hexagonal AlP (space group P6<sub>3</sub>mc, #186) | r2SCAN+rVV10 | flatness of the equilibrium shape: 1 | mean surface energy of the equilibrium shape: 1.22 J/m²
rhombohedral KSc<sub>3</sub>Te<sub>4</sub> (space group R-3m, #166) | r2SCAN+rVV10 | volume: 28.7 Å³ per atom
tetragonal LuZn(PO<sub>4</sub>)(SO<sub>4</sub>) (space group I-4m2, #119) | DFT (r2SCAN) | shear modulus: 54 GPa | Young's modulus: 142 GPa
Ti3VC3N (space group I4132), dilute Cu solute | DFT (r2SCAN) | heat of solution of Cu: 3.34 eV | heat of solution of Cu at saturation: 3.34 eV | change of volume by one atom of Cu: 9.1 Å³ | excess of the heat at saturation over that from the element: 0.00 eV
Al2W3N6 (space group P6322) | DFT (r2SCAN) | bulk modulus: 300 GPa
cubic Mg<sub>6</sub>SnO<sub>8</sub> (space group Fm-3m, #225) | hybrid DFT (HSE06) | computed least direct gap: 5.61 eV | density: 4.20 g/cm³ | energy above competing phases: 64 meV/atom
rhombohedral Mg<sub>31</sub>GaAsSe<sub>31</sub> (space group R3m, #160) | HSEsol | net magnetic moment: 0.00 μB per atom
trigonal ThHf<sub>2</sub>Se<sub>6</sub> (space group P-31m, #162) | hybrid DFT (HSE06) | computed least direct gap: 2.37 eV | computed band gap with spin-orbit coupling: 1.87 eV
tetragonal W<sub>4</sub>ReAlSi<sub>4</sub> (space group P4/nmm, #129) | DFT (r2SCAN) | volume: 14.0 Å³ per atom
CoO4Re (space group C2/m, No. 12) | hybrid DFT (HSE06) | computed band gap: 1.89 eV
MgWO4 (space group Pbcn) | DFT (r2SCAN) | density: 6.68 g/cm³ | energy above competing phases: 43 meV/atom | cohesive energy: 6.12 eV/atom [measured: MgWO4 (monoclinic, P2/c): density = 6.8 g/cm³]
orthorhombic NbFeSi<sub>2</sub>(1 1 0) (space group Pbam, #55) | DFT (r2SCAN) | surface energy: 2.07 J/m²
monoclinic Zn<sub>4</sub>Al<sub>2</sub>SbAsSe<sub>4</sub> (space group C2, #5) | DFT (r2SCAN) | binding energy of a hydrogen-like donor: 18.8 meV | orbital radius of a hydrogen-like donor: 36.3 Å | static permittivity that screens a point charge: 10.5
hexagonal Hf<sub>3</sub>AlB<sub>4</sub> (space group P-6m2, #187) | DFT (r2SCAN) | bulk modulus: 190 GPa
PbPa2O6 (space group Immm), (010) surface | DFT (r2SCAN) | ionization potential: 5.27 eV
triclinic PdHf<sub>4</sub>Zr<sub>3</sub>O<sub>16</sub>(1 0 0) (space group P1, #1) | DFT (r2SCAN) | surface energy: 1.22 J/m²
rhombohedral BiVO<sub>3</sub> (space group R3c, #161) | DFT (r2SCAN) | formation energy: -1.94 eV per atom
tetragonal MgAl<sub>2</sub>O<sub>4</sub>(2 1 1) (space group I4<sub>1</sub>/amd, #141) | DFT (r2SCAN) (remark: may be polar) | surface energy: 2.00 J/m² [measured: MgAl2O4 (spinel, Fd-3m): mean surface energy = 1.8 J/m² (surface enthalpy, average over faces, derived indirectly, oxide melt solution calorimetry)]
Co2RhPt (space group P2/m), (100) surface, slab: large | DFT (r2SCAN) | adsorption energy of O by r2SCAN: -0.09 eV
tetragonal Sr<sub>2</sub>HfSi<sub>8</sub>O<sub>20</sub>(1 1 0) (space group I422, #97) | DFT (r2SCAN) (remark: may be polar) | surface energy: 1.79 J/m²
MoSi2O7 (space group P4/mnc) | r2SCAN+U | formation energy: -2.59 eV per atom
Nowotny–Juza LiZnAs | G0W0 with spin-orbit coupling | computed band gap: 1.69 eV [measured: band gap = 1.51 eV]
LaNi2Ir3 (space group P6/mmm), (10-10) surface, no spin | DFT (PBEsol) | surface energy: 2.36 J/m²
monoclinic Ti<sub>5</sub>O<sub>7</sub> (space group C2/m, #12) | r2SCAN+U | density: 4.33 g/cm³ | energy above competing phases: 68 meV/atom | states at Fermi level: 0.13 per eV per atom
WTeO6 (space group P2/c) | r2SCAN+U | net magnetic moment: 0.00 μB per atom
hexagonal Ni<sub>3</sub>GaSn<sub>2</sub> (space group P6/mmm, #191) | DFT (r2SCAN) | net magnetic moment: 0.00 μB per atom
tetragonal Pd<sub>3</sub>AlH (space group P4/mbm, #127) | DFT (r2SCAN) | formation energy: -0.55 eV per atom
orthorhombic Mg<sub>3</sub>CdO<sub>4</sub> (space group Cmmm, #65) | DFT (r2SCAN) | shear modulus: 98 GPa | Young's modulus: 244 GPa
tetragonal CsAlTe<sub>2</sub> (space group I-42d, #122) | hybrid DFT (HSE06) | computed band gap: 2.98 eV
monoclinic LaBiOS<sub>2</sub>(1 0 0) (space group C2/m, #12) | r2SCAN+D4 | ionization potential: 5.33 eV
tetragonal CrO(PO<sub>4</sub>) (space group P4/n, #85) | DFT (r2SCAN) | volume: 11.9 Å³ per atom
tetragonal Ho<sub>2</sub>Ge<sub>2</sub>O<sub>7</sub> | DFT (r2SCAN) | shear modulus: 65 GPa | Young's modulus: 170 GPa